bare Cu(111) slab, (1-ethyl-1,4-cyclohexadiene)(ethylbenzene)ruthenium adsorbed on a full inhibitor layer of pyridine (bound by pyridine → C5H4N* + ½ H2; 4.7 per nm²), in-plane cell area 1.48 nm² by r2SCAN+rVV10 -> minimum interatomic distance between H of the adsorbed molecule and C of the inhibitor layer 2.61 angstrom, h(Ru) of the precursor above the uppermost heavy atom of the unperturbed layer 3.9 angstrom, q_Bader of the adsorbed molecule 0.00 e
bare Mo(110) slab, tris(tert-butoxy)(hydroxy)silane adsorbed on a full inhibitor layer of (dimethylamino)trimethylsilane (bound by SiMe3(NMe2) → SiC5H14N* + ½ H2; 2.0 per nm²), in-plane cell area 1.54 nm² by r2SCAN+rVV10 -> minimum interatomic distance between H of the adsorbed molecule and C of the inhibitor layer 2.34 angstrom, h(Si) of the precursor above the uppermost heavy atom of the unperturbed layer 1.7 angstrom, q_Bader of the adsorbed molecule -0.02 e
bare W(110) slab, (tert-butylimido)tris(dimethylamido)tantalum adsorbed on a full inhibitor layer of aniline (bound by aniline → C6H6N* + ½ H2; 2.7 per nm²), in-plane cell area 1.48 nm² by r2SCAN+rVV10 -> minimum interatomic distance between H of the adsorbed molecule and C of the inhibitor layer 2.51 angstrom, h(Ta) of the precursor above the uppermost heavy atom of the unperturbed layer 1.7 angstrom, q_Bader of the adsorbed molecule -0.01 e
bare TiN(100), tricarbonyl(cycloheptatriene)molybdenum adsorbed on a full inhibitor layer of aniline (bound by aniline → C6H6N* + ½ H2; 4.5 per nm²), less one molecule per cell,, 1.78 nm² cell by r2SCAN+rVV10 (remark: its electronic state is in doubt) -> minimum interatomic distance between H of the adsorbed molecule and C of the inhibitor layer 2.51 angstrom, h(Mo) of the precursor above the uppermost heavy atom of the unperturbed layer 2.0 angstrom, q_Bader of the adsorbed molecule -0.04 e